First-principles data

When ordered Hf<sub>0.8</sub>Zr<sub>0.2</sub>C (R-3m, no. 166) (-1% biaxial strain in the (0001) plane) is calculated with DFT (PBE), the volume is 12.5 Å³ per atom.
When TaAlO<sub>4</sub> (P-4m2, no. 115) (at 3 GPa) is calculated with DFT (PBEsol), the computed band gap is 3.04 eV.
When CuAgCl<sub>2</sub> (P3m1, no. 156) (+3.6% biaxial strain in the (0001) plane, other dimensions held) is calculated with DFT (PBE), the computed smallest direct gap is 0.292 eV.
When AgCo (P-6m2, no. 187) (-2% uniaxial strain along [11-20]) is calculated with DFT (PBE), the mean transverse strain is 0.639 %.
We ran DFT (PBE) on a 2D slab of ordered Hf<sub>0.5</sub>Ti<sub>0.5</sub>Se<sub>5</sub> and found that its computed band gap is 0.00 eV.
When InGa2AlS6 (R3) is calculated with SevenNet-l3i5 (machine-learned potential), the shear modulus (Hill average) is 15.97 GPa, the Young's modulus (Hill average) is 44.69 GPa, the elastic constant C11 is 129.8 GPa, the elastic constant C12 is 75.81 GPa, the elastic constant C13 is 38.95 GPa and the elastic constant C33 is 110.5 GPa.
We ran DFT (PBEsol) on ordered Zr<sub>0.4</sub>Hf<sub>0.6</sub> (R-3m, no. 166) (on the lattice of Zr2Ti3) and found that its density of states within about 0.2 eV of the Fermi level is 1.268 states/eV per atom.
We ran r2SCAN meta-GGA on ordered IrPtGe<sub>0.5</sub>Si<sub>1.5</sub> (Pm, no. 6) (+3% uniaxial strain along [100], other dimensions held) and found that its density of states within about 0.2 eV of the Fermi level is 0.161 states/eV per atom, its energy relative to the unstrained cell is 15.67 meV/atom and its uniaxial stress, positive in tension is 10.66 GPa.
We ran DFT (PBE) on cubic perovskite ZrBaO<sub>3</sub> and found that its density is 6.067 g/cm³, its mean distance to the nearest neighbour is 2.290 Å, its lattice constant a is 4.230 Å and its mean distance from the Ba site to its 12 nearest neighbours is 2.991 Å. In experiments on it, the density is 6.26 g/cm³ (pycnometry) and a = 4.191 Å (cubic perovskite, 298 K, X-ray diffraction).
We ran MACE-MPA-0+D3(BJ) (machine-learned potential) on tetragonal K2ZnH2Br2 (P4/mmm, no. 123) and found that its elastic constant C11 is 47.88 GPa, its elastic constant C12 is 30.61 GPa, its elastic constant C13 is 6.58 GPa, its elastic constant C33 is 32.61 GPa and its elastic constant C44 is -7.82 GPa.
When a 2D slab of GaTlTe<sub>2</sub> (-1.5% uniaxial strain in its plane, at right angles to a shortest lattice vector) is calculated with revPBE, the computed smallest direct gap is 0.673 eV.
When Sn2CGe (P63mc) is calculated with DFT-LDA, the density of states within about 0.2 eV of the Fermi level is 0.150 states/eV per atom.